{"compound": "ScGe2", "space_group": "Cmcm", "method": "r²SCAN", "formation energy [eV atom⁻¹]": -0.6}
{"compound": "Ba5Pd4Cu4", "space_group": "R-3m", "method": "r2SCAN+rVV10", "formation energy [eV atom⁻¹]": -0.3}
{"compound": "YPtAsO6", "space_group": "P312", "method": "r²SCAN", "formation energy [eV atom⁻¹]": -1.9}
{"compound": "TiPd5Hg2", "space_group": "Immm", "method": "r²SCAN", "formation energy [eV atom⁻¹]": -0.3}
{"compound": "Tl4Al3Ge3O12F", "space_group": "P-43n", "method": "r²SCAN", "formation energy [eV atom⁻¹]": -2.1}
{"compound": "Zr6Ta2O17", "space_group": "Ima2", "method": "r²SCAN", "formation energy [eV atom⁻¹]": -3.5}
{"compound": "TiVFe4Ge2", "space_group": "R-3m", "method": "r²SCAN", "formation energy [eV atom⁻¹]": -0.2}
{"compound": "Al5BO5", "space_group": "R3", "method": "r²SCAN", "formation energy [eV atom⁻¹]": -2.3}
{"compound": "Ag4Al", "space_group": "I4/m", "method": "r²SCAN", "formation energy [eV atom⁻¹]": 0.0}
{"compound": "Pd3Te4", "space_group": "Fd-3m", "system": "no spin", "method": "r²SCAN", "formation energy [eV atom⁻¹]": -0.3}
{"compound": "CoSn3F3", "space_group": "R3m", "method": "r2SCAN+rVV10", "formation energy [eV atom⁻¹]": -1.6}
{"compound": "lonsdaleite silicon", "method": "r²SCAN", "formation energy [eV atom⁻¹]": 0.0}
{"compound": "CuRuSe4", "space_group": "P21/c", "method": "r²SCAN", "formation energy [eV atom⁻¹]": -0.3}
{"compound": "Ra2SrMoO6", "space_group": "R-3", "method": "r2SCAN+U", "formation energy [eV atom⁻¹]": -2.8}
{"compound": "Zr3TiTa16N24", "space_group": "P312", "method": "r²SCAN", "formation energy [eV atom⁻¹]": -1.5}
{"compound": "ordered Hf0.5Zr0.5Al3", "space_group": "I4mm", "method": "GGA-PBEsol", "formation energy [eV atom⁻¹]": -0.5}
{"compound": "KGa3SnP4", "space_group": "P3m1", "method": "r2SCAN+rVV10", "formation energy [eV atom⁻¹]": -0.5}
{"compound": "CdBi4", "space_group": "P2_1/c", "method": "r2SCAN+rVV10", "formation energy [eV atom⁻¹]": 0.1}
{"compound": "MgGa12N2", "space_group": "R-3m", "system": "no spin", "method": "r²SCAN", "formation energy [eV atom⁻¹]": -0.1}
{"compound": "Rb2AgAlSb2", "space_group": "Ibam", "method": "r2SCAN+rVV10", "formation energy [eV atom⁻¹]": -0.4}
{"compound": "ordered ZnTe0.5S0.5", "space_group": "Cm", "method": "r²SCAN", "formation energy [eV atom⁻¹]": -0.7}
{"compound": "BaCeN2", "space_group": "P6_3/mmc", "method": "r²SCAN", "formation energy [eV atom⁻¹]": -1.3}
{"compound": "ordered Hf0.5Zr0.5B2", "space_group": "P6/mmm", "method": "r²SCAN", "formation energy [eV atom⁻¹]": -1.1}
{"compound": "antimony arsenide", "space_group": "P2_13", "method": "r²SCAN", "formation energy [eV atom⁻¹]": 0.0}